crystal, symmetry, system, functional, remark, ionization potential (IP) [eV], experiment
Pb2OFCl, Cmme, "(110) surface, 8.0 Å film", hybrid DFT (HSE06), -, 6.2, -
MgZnO2, Pmc21, "(010) surface, 5.6 Å film", revPBE+D3(BJ), -, 5.3, -
SnGeSb4Te8, Cm, "sheet, 1 layer", HSE06@PBE, doubtful, 5.0, -
tetragonal lanthanum copper oxysulfide (LaCuOS), "P4/nmm, #129", "(1 0 0)-oriented surface, d_slab = 4.0 Å", DFT-PBE, -, 4.3, -
stishovite (silica), -, "(1 0 0)-oriented surface, d_slab = 8.4 Å", HSE06@PBE, -, 10.1, SiO2 (amorphous): ionisation energy 9.4 eV
rhombohedral CsLaNF, "R3m, #160", "(11-20)-oriented surface, d_slab = 5.8 Å", PBE0@PBE, -, 2.9, -
rhombohedral HgCdSeTe, "R3m, #160", "(11-20)-oriented surface, d_slab = 6.8 Å", hybrid DFT (HSE06), -, 5.8, -
rhombohedral Cd5S2SeTe2, "R3m, #160", "(11-20)-oriented surface, d_slab = 6.5 Å", DFT-PBEsol, -, 5.5, -